Calculated properties

Formula, Space group, System, expt., Method, Remark, Specific surface energy [J m-2]
BaHgO₂, "R3̄m, #166", "(112̄0) face, 6.3 Å thick film", -, SevenNet-l3i5 (machine-learned potential), -, 0.36
ZrLiSiAs, "P4/nmm, #129", "(100) face, 3.6 Å thick film", -, DFT (PBE), doubtful: it includes the strain energy of another functional's geometry, 1.34
SnSSe, "I4₁md, #109", "(110) face, 5.3 Å thick film", -, DFT-LDA, -, 0.42
NaCl-type SnAs, -, "(110) face, 8.1 Å thick film", -, MACE-MPA-0 (machine-learned potential), -, 0.36
Ni₂B, "I4/mcm, #140", "(101) face, 4.8 Å thick film", -, DFT (PBEsol), -, 2.63
anatase TiO₂, "I4₁/amd, #141", "(100) face, 5.7 Å thick film", "TiO2 (anatase, I41/amd): mean surface energy = 0.7 J/m²", DFT (PBE), -, 0.63
In₄GaP₃Sb₂, "R3m, #160", "(112̄0) face, 6.4 Å thick film", -, DFT (PBEsol), -, 0.50
InGa₃As₂Sb₂, "P3m1, #156", "(112̄0) face, 8.6 Å thick film", -, DFT (PBE), -, 0.28
TiSnS₄, "Imma, #74", "(110) face, 10.2 Å thick film", -, MACE-MPA-0+D3(BJ) (machine-learned potential), -, 0.59
LaNi₂P₂, "I4/mmm, #139", "(100) face, 6.0 Å thick film", -, DFT (PBE), -, 1.31
HfTiO₄, "I4̄m2, #119", "(100) face, 7.8 Å thick film", -, DFT (PBE), doubtful: it includes the strain energy of another functional's geometry, 0.63
Au₂AgSn, "P6̄m2, #187", "(112̄0) face, 8.3 Å thick film", -, PBEsol+D3(BJ), doubtful: it includes the strain energy of another functional's geometry, 1.07
ZrTiNb₂N₄, "C2/m, #12", "(010) face, 6.3 Å thick film", -, PET-MAD-S 1.6 (machine-learned potential), -, 2.64
Si5C3Ge2, C2, "(100) surface, 15.3 Å film", -, PET-OMAD-S (machine-learned potential), -, 1.85
anti-CdCl2-type Cs₂O, -, "(112̄0) face, 6.2 Å thick film", -, SCAN, doubtful: it includes the strain energy of another functional's geometry, 0.26
IrCuAl₄, "I422, #97", "(100) face, 6.1 Å thick film", -, SevenNet-0 (machine-learned potential), -, 1.29
HfZrO₄, "I4₁/a, #88", "(110) face, 7.1 Å thick film", -, r2SCAN meta-GGA, doubtful: it includes the strain energy of another functional's geometry, 1.26
AlBNP, "P3m1, #156", "(112̄0) face, 6.3 Å thick film", -, r2SCAN meta-GGA, -, 1.39
Si2CGe, Cm, "(010) surface, 6.8 Å film", -, RPBE, doubtful: it includes the strain energy of another functional's geometry, 0.92
NbWSi₄, "C2/m, #12", "(100) face, 12.1 Å thick film", -, DFT (PBE), -, 2.08
TaMo, "Cmmm, #65", "(010) face, 14.0 Å thick film", -, DFT (PBEsol), doubtful: it includes the strain energy of another functional's geometry, 2.81
SrLaCuO4, I4mm, "(100) surface, 5.7 Å film", -, r2SCAN meta-GGA, doubtful: it includes the strain energy of another functional's geometry, 1.24
rutile SnO₂, "P4₂/mnm, #136", "(110) face, 10.1 Å thick film", -, r2SCAN meta-GGA, -, 1.40
zinc-blende BP, "F4̄3m, #216", "(110) face, 11.2 Å thick film", -, MACE-MPA-0+D3(BJ) (machine-learned potential), -, 2.22